r2SCAN+rVV10 predicts that CaP₂Sr₂ (Cmc2₁, orthorhombic) has a lattice thermal conductivity in its best direction at 300 K by the Boltzmann equation in r2SCAN of 2.34 W/(m K). r2SCAN gives SrTa4O10 (P1) a lattice thermal conductivity in its best direction at 300 K by the Boltzmann equation in r2SCAN of 5.99 W/(m K). r2SCAN+rVV10 gives ZnAlAsS (R3m) a lattice thermal conductivity in its best direction at 300 K by the Boltzmann equation in r2SCAN of 19.95 W/(m K). r2SCAN predicts that LaMoN₃ (C2/c, monoclinic) has a lattice thermal conductivity in its best direction at 300 K by the Boltzmann equation in r2SCAN of 4.88 W/(m K). r2SCAN predicts that SrAl2SiO3N2 (P212121) has a lattice thermal conductivity in its best direction at 300 K by the Boltzmann equation in r2SCAN of 3.16 W/(m K), a mean lattice thermal conductivity with one isotope of each element at 300 K by the Boltzmann equation in r2SCAN of 2.84 W/(m K), a share of the heat-carrying phonons' scattering that is by four-phonon collisions at 300 K by the Boltzmann equation in r2SCAN of 11.5 %, a free path beyond which half of the heat is carried at 300 K by the Boltzmann equation in r2SCAN of 7.9 nm, a lattice thermal conductivity along a at 300 K by the Boltzmann equation in r2SCAN of 3.05 W/(m K) and a lattice thermal conductivity along b at 300 K by the Boltzmann equation in r2SCAN of 3.16 W/(m K). r2SCAN predicts that CdGaNO (Pca2₁, orthorhombic) has a lattice thermal conductivity in its best direction at 300 K by the Boltzmann equation in r2SCAN of 16.84 W/(m K). r2SCAN predicts that AgZnGaTe3 (Cm) has a lattice thermal conductivity in its best direction at 300 K by the Boltzmann equation in r2SCAN of 3.49 W/(m K) and a rise in the lattice thermal conductivity in r2SCAN at 300 K with one isotope of each element of 0.95 %. r2SCAN gives aluminium arsenite (Pnma, orthorhombic) (temperature: 300) a lattice thermal conductivity in its best direction at 300 K by the Boltzmann equation in r2SCAN of 5.82 W/(m K), a mean lattice thermal conductivity with one isotope of each element at 300 K by the Boltzmann equation in r2SCAN of 5.45 W/(m K), a share of the heat-carrying phonons' scattering that is by four-phonon collisions at 300 K by the Boltzmann equation in r2SCAN of 6.7 %, a free path beyond which half of the heat is carried at 300 K by the Boltzmann equation in r2SCAN of 28.1 nm, a lattice thermal conductivity along a at 300 K by the Boltzmann equation in r2SCAN of 5.54 W/(m K) and a lattice thermal conductivity along b at 300 K by the Boltzmann equation in r2SCAN of 5.82 W/(m K). r2SCAN predicts that defect chalcopyrite cadmium gallium telluride has a lattice thermal conductivity in its best direction at 300 K by the Boltzmann equation in r2SCAN of 4.04 W/(m K). r2SCAN predicts that Al₄O₈Ti (C2/m, monoclinic) has a lattice thermal conductivity in its best direction at 300 K by the Boltzmann equation in r2SCAN of 30.71 W/(m K). r2SCAN predicts that AgInS₄Zn₂ (I4̄2m, tetragonal) has a lattice thermal conductivity in its best direction at 300 K by the Boltzmann equation in r2SCAN of 3.60 W/(m K). r2SCAN predicts that As₂Mg₂O₈Sr (R3̄, rhombohedral) has a lattice thermal conductivity in its best direction at 300 K by the Boltzmann equation in r2SCAN of 2.02 W/(m K). r2SCAN+rVV10 gives Mg2CdSe3 (Cc) a lattice thermal conductivity in its best direction at 300 K by the Boltzmann equation in r2SCAN of 5.67 W/(m K). r2SCAN gives Ga₂O₄Pb (Ama2, orthorhombic) a lattice thermal conductivity in its best direction at 300 K by the Boltzmann equation in r2SCAN of 1.32 W/(m K). r2SCAN+rVV10 predicts that AsInSe (Pnma, orthorhombic) has a lattice thermal conductivity in its best direction at 300 K by the Boltzmann equation in r2SCAN of 10.81 W/(m K). r2SCAN gives BaNb₈O₁₄ (Pbam, orthorhombic) a lattice thermal conductivity in its best direction at 300 K by the Boltzmann equation in r2SCAN of 7.88 W/(m K). r2SCAN gives scheelite-type scandium orthovanadate (I4₁/a, tetragonal) a lattice thermal conductivity in its best direction at 300 K by the Boltzmann equation in r2SCAN of 6.10 W/(m K). r2SCAN gives Na₂O₂Sr (P3̄m1, trigonal) a lattice thermal conductivity in its best direction at 300 K by the Boltzmann equation in r2SCAN of 5.62 W/(m K). r2SCAN predicts that potassium tetrasilicate (P1̄, triclinic) has a lattice thermal conductivity in its best direction at 300 K by the Boltzmann equation in r2SCAN of 2.14 W/(m K). r2SCAN gives Mn₅PdS₈ (C2/m, monoclinic) (temperature: 300) (remark: without scattering by electrons or spins; metallic, and in good metals electrons carry most of the heat; the lattice part leaves out scattering by electrons, so may be too high) a lattice thermal conductivity in its best direction at 300 K by the Boltzmann equation in r2SCAN of 6.40 W/(m K), a mean lattice thermal conductivity with one isotope of each element at 300 K by the Boltzmann equation in r2SCAN of 5.88 W/(m K), a lattice thermal conductivity along a at 300 K by the Boltzmann equation in r2SCAN of 5.55 W/(m K), a lattice thermal conductivity along b at 300 K by the Boltzmann equation in r2SCAN of 5.64 W/(m K) and a lattice thermal conductivity along c at 300 K by the Boltzmann equation in r2SCAN of 6.03 W/(m K). r2SCAN gives HfO₈Sr₆ (Fm3̄m, cubic) a lattice thermal conductivity in its best direction at 300 K by the Boltzmann equation in r2SCAN of 4.84 W/(m K). r2SCAN gives α-BaZn2As2 (Pnma) a lattice thermal conductivity in its best direction at 300 K by the Boltzmann equation in r2SCAN of 2.95 W/(m K). r2SCAN+rVV10 predicts that chalcopyrite CuGaTe2 (I-42d) has a lattice thermal conductivity in its best direction at 300 K by the Boltzmann equation in r2SCAN of 13.14 W/(m K). r2SCAN gives Al₂AsP (R3m, rhombohedral) a lattice thermal conductivity in its best direction at 300 K by the Boltzmann equation in r2SCAN of 69.30 W/(m K).